Calculated properties

With r2SCAN+rVV10, we obtain for EtI adsorbed on amorphous SiO2 with 4.1 OH per nm² (molecular adsorbate, areal density 0.69 nm⁻²) (remark: this method missed its lab check; one small patch, and a learned potential made the glass; the surface is metastable, as it has a lower form) an adsorption energy (negative if bound) of -0.75 eV.
Calculations on atomic Cl adsorbed on Si-terminated, (111)-oriented C54-TiSi₂ precovered with 8.8 × 10¹⁴ Si atoms/cm² (lateral cell area: 1.36 nm²) with rev-vdW-DF2 (remark: this method missed its lab check on clean surfaces) yield an adsorption energy (negative if bound) of -3.26 eV and a change in adsorption energy from the clean surface (positive if weaker) of 0.03 eV.